Task: estimate the DD-PBE0 on HSE06 geometries result for a Ca_Ga-V_O pair in beta-gallium sesquioxide (spin-1/2 center with net charge +2 and roughly C1 symmetry, on the gallium site surrounded by 4 O at 1.84 Å on average and the oxygen site surrounded by 3 Ga at 1.91 Å on average).
Answer: total net spin on calcium atoms 0.00 electrons, total net spin on gallium atoms -0.02 electrons and total net spin on oxygen atoms 1.02 electrons

Task: estimate the hybrid DFT (HSE06) result for Ca on Hf's site next to Zr on Hf's site in monoclinic HfO2 [P21/c] (charge -1, spin 1/2, about C1 symmetry) (remark: this charge is never the stable one).
Answer: total net spin on calcium atoms 0.01 electrons, total net spin on hafnium atoms -0.03 electrons, total net spin on oxygen atoms 1.01 electrons and total net spin on zirconium atoms 0.00 electrons

Task: estimate the r²SCAN on HSE06 geometries result for Ca on Zr's site next to Cl on O's site in monoclinic ZrO2 [P21/c] (charge 0, spin 1/2, on the O site with 3 Zr at a mean 2.09 Å, about C1 symmetry) (remark: this charge is never the stable one).
Answer: total net spin on calcium atoms 0.00 electrons, total net spin on chlorine atoms 0.14 electrons, total net spin on oxygen atoms 0.88 electrons and total net spin on zirconium atoms -0.02 electrons